DFT results

Hg3Se2S [C2] by HSE06 with spin-orbit coupling => offset of the lowest direct bandgap above the fundamental bandgap (HSE06 hybrid functional with spin–orbit interaction) 0.04 eV, HSE06 energy gap without minus with spin-orbit interaction 0.04 eV
PtGeTe [P2_13] by HSE06 with spin-orbit coupling => offset of the lowest direct bandgap above the fundamental bandgap (HSE06 hybrid functional with spin–orbit interaction) 0.31 eV, HSE06 energy gap without minus with spin-orbit interaction -0.01 eV
AgCuSb2Se4 [C2/c] by HSE06 with spin-orbit coupling => offset of the lowest direct bandgap above the fundamental bandgap (HSE06 hybrid functional with spin–orbit interaction) 0.18 eV, HSE06 energy gap without minus with spin-orbit interaction 0.03 eV
GeSe [R-3m] by HSE06 with spin-orbit coupling => offset of the lowest direct bandgap above the fundamental bandgap (HSE06 hybrid functional with spin–orbit interaction) 0.23 eV, HSE06 energy gap without minus with spin-orbit interaction 0.01 eV
CuTeBr [P4_122] by HSE06 with spin-orbit coupling => offset of the lowest direct bandgap above the fundamental bandgap (HSE06 hybrid functional with spin–orbit interaction) 0.05 eV, HSE06 energy gap without minus with spin-orbit interaction 0.20 eV
PbTe [Cmcm] by HSE06 with spin-orbit coupling => offset of the lowest direct bandgap above the fundamental bandgap (HSE06 hybrid functional with spin–orbit interaction) 0.46 eV, HSE06 energy gap without minus with spin-orbit interaction 0.82 eV
BeCdZn2P4 [P21] by HSE06 with spin-orbit coupling => offset of the lowest direct bandgap above the fundamental bandgap (HSE06 hybrid functional with spin–orbit interaction) 0.48 eV, HSE06 energy gap without minus with spin-orbit interaction 0.02 eV
LiCaMgPTe [P3m1] by HSE06 with spin-orbit coupling => offset of the lowest direct bandgap above the fundamental bandgap (HSE06 hybrid functional with spin–orbit interaction) 0.35 eV, HSE06 energy gap without minus with spin-orbit interaction 0.20 eV
CSe2 [I-42d] by HSE06 with spin-orbit coupling => offset of the lowest direct bandgap above the fundamental bandgap (HSE06 hybrid functional with spin–orbit interaction) 0.63 eV, HSE06 energy gap without minus with spin-orbit interaction 0.03 eV
ZrO2 [P42/nmc] by HSE06 with spin-orbit coupling => offset of the lowest direct bandgap above the fundamental bandgap (HSE06 hybrid functional with spin–orbit interaction) 0.08 eV, HSE06 energy gap without minus with spin-orbit interaction 0.00 eV
HfZr3O8 [P-43m] by HSE06 with spin-orbit coupling => offset of the lowest direct bandgap above the fundamental bandgap (HSE06 hybrid functional with spin–orbit interaction) 0.05 eV, HSE06 energy gap without minus with spin-orbit interaction 0.00 eV
SbAsTe2S [P3m1] by HSE06 with spin-orbit coupling => offset of the lowest direct bandgap above the fundamental bandgap (HSE06 hybrid functional with spin–orbit interaction) 0.00 eV, HSE06 energy gap without minus with spin-orbit interaction 0.29 eV
Sb3AsSe5S [P3m1] by HSE06 with spin-orbit coupling => offset of the lowest direct bandgap above the fundamental bandgap (HSE06 hybrid functional with spin–orbit interaction) 0.00 eV, HSE06 energy gap without minus with spin-orbit interaction 0.10 eV
wurtzite BBi by HSE06 with spin-orbit coupling => offset of the lowest direct bandgap above the fundamental bandgap (HSE06 hybrid functional with spin–orbit interaction) 0.00 eV, HSE06 energy gap without minus with spin-orbit interaction 0.24 eV
β-LiAsSe2 by HSE06 with spin-orbit coupling => offset of the lowest direct bandgap above the fundamental bandgap (HSE06 hybrid functional with spin–orbit interaction) 0.11 eV, HSE06 energy gap without minus with spin-orbit interaction 0.05 eV
GaGeSe [P-3m1] by HSE06 with spin-orbit coupling => offset of the lowest direct bandgap above the fundamental bandgap (HSE06 hybrid functional with spin–orbit interaction) 0.00 eV, HSE06 energy gap without minus with spin-orbit interaction 0.11 eV
Li3Ti4PdPt3In3Sn [Cm] by HSE06 with spin-orbit coupling => offset of the lowest direct bandgap above the fundamental bandgap (HSE06 hybrid functional with spin–orbit interaction) 0.10 eV, HSE06 energy gap without minus with spin-orbit interaction 0.02 eV